Computed values

HSE06 gives PbAu3O6 [R-3] (remark: without spin-orbit coupling) a calculated E$_{g}$ of 0.0 eV.

DD-RSH-CAM predicts that ordered Mg$_{0.5}$Zn$_{0.5}$S [Pmn2$_{1}$] has a calculated band gap energy E$_{g}$ from DD-RSH-CAM of 4.79 eV.

r²SCAN+rVV10 predicts that intermetallic Hf$_{2}$In$_{5}$ [P4/mbm] has a formation energy of -0.3 eV/atom.

r²SCAN predicts that the (11-22) facet of lutetium platinum phosphide LuPtP [P-6m2] has a surface energy σ of 1.3 J/m2.